Calculated properties

## Na2CdSTe (space group P3m1)
hybrid DFT (HSE06) results
calculated minimum vertical band gap: 2.191 eV
harmonic mean of the directional hole effective masses: 0.354 mₑ

## wolframite InNbO4, (010) slab, 5.8 Å slab
HSE03 results
calculated minimum vertical band gap: 4.540 eV

## MgHg2SSe2 (space group Cmc21)
hybrid DFT (HSE06) results
calculated minimum vertical band gap: 1.247 eV

## ordered Hf0.5Zr0.5S0.5Se1.5 (space group Cm), nanosheet, layer number N = 1
r²SCAN+rVV10 results
calculated minimum vertical band gap: 0.951 eV

## MgBeSn2As4 (space group I-4), (100) slab, 5.8 Å slab
HISS results
calculated minimum vertical band gap: 1.188 eV

## Cs2TeCl4Br2 (space group I4/mmm), (100) slab, 15.1 Å slab
HISS results
calculated minimum vertical band gap: 3.593 eV

## NaBC (space group P63/mmc)
hybrid DFT (HSE06) results
calculated minimum vertical band gap: 1.831 eV

## CaSbO4 (space group P-1)
HSEsol results
calculated minimum vertical band gap: 4.424 eV

## UBi2O6 (space group P-3m1), (11-20) slab, 7.8 Å slab
hybrid DFT (HSE06) results
calculated minimum vertical band gap: 2.849 eV

## TlHClBr (space group Cm), (010) slab, 15.0 Å slab
HISS results
calculated minimum vertical band gap: 4.710 eV

## HgZnS2 (space group Pmn21)
GLLB-SC results
calculated minimum vertical band gap: 1.350 eV

## LiMgInO3 (space group Imm2), (010) slab, 10.7 Å slab
HSEsol results
calculated minimum vertical band gap: 3.725 eV

## Pb3CdS2Se2 (space group R-3m), (10-10) slab, 6.0 Å slab
hybrid DFT (HSE06) results
calculated minimum vertical band gap: 1.259 eV

## ordered Sr0.5Ca0.5CuP (space group P-3m1), (11-20) slab, 4.0 Å slab
HISS results
calculated minimum vertical band gap: 1.889 eV

## RbZnP (space group P63/mmc), (11-20) surface, 8.1 Å film
HISS results
calculated minimum vertical band gap: 2.186 eV

## Li2SiO3 (space group Cmc21)
WC results
calculated minimum vertical band gap: 5.564 eV

## MgSnBi2 (space group I-42d), (110) slab, 9.5 Å slab
HSEsol results
calculated minimum vertical band gap: 0.930 eV

## BaCuPS4 (space group I-4)
hybrid DFT (HSE06) results
calculated minimum vertical band gap: 3.431 eV

## Ca3SeC3 (space group P-6m2), (11-20) slab, 6.1 Å slab
DFT (r2SCAN) results
calculated minimum vertical band gap: 0.528 eV

## Mg3SSe2 (space group Cc)
hybrid DFT (HSE06) results
calculated minimum vertical band gap: 3.829 eV

## BiSO (space group I4/mmm), (100) slab, 3.9 Å slab
HSEsol+SOC results
calculated minimum vertical band gap: 2.270 eV

## In2Ga2BAs5 (space group Cm), (010) slab, 4.0 Å slab
HSEsol results
calculated minimum vertical band gap: 2.135 eV

## KCaAs (space group P4/nmm), (100) slab, 10.1 Å slab
HSE03 results
calculated minimum vertical band gap: 1.486 eV

## RbSb (space group P212121)
DFT (PBEsol) results
calculated minimum vertical band gap: 0.568 eV
lab value: band gap = 0.88 eV

## HgGeSb2 (space group I-42d), (110) slab, 4.5 Å slab
hybrid DFT (HSE06) results
calculated minimum vertical band gap: 0.866 eV

## Pb2HgO2Cl2 (space group C2/m), (010) surface, 5.8 Å film
DFT (r2SCAN) results
calculated minimum vertical band gap: 2.883 eV

## Cs2PoCl2Br4 (space group I4/mmm), (101) surface, 6.3 Å film
DFT (PBEsol) results
calculated minimum vertical band gap: 2.910 eV

## ordered Mg0.4Zn0.6Te (space group I-4m2), (100) slab, 4.4 Å slab
hybrid DFT (HSE06) results
calculated minimum vertical band gap: 3.231 eV

## K2LiScCl6 (space group I4/m), (100) slab, 13.8 Å slab
DFT (r2SCAN) results
calculated minimum vertical band gap: 3.606 eV

## ordered Sn0.5Ge0.5S0.5Se1.5 (space group P21/m), nanosheet, layer number N = 1
HSE06+D3 results
calculated minimum vertical band gap: 1.136 eV

## BaSiF6 (space group R-3m)
HSEsol+SOC results
calculated minimum vertical band gap: 9.903 eV

## BaAgSbSe3 (space group P21/m), (110) slab, 11.3 Å slab
HISS+SOC results
calculated minimum vertical band gap: 1.809 eV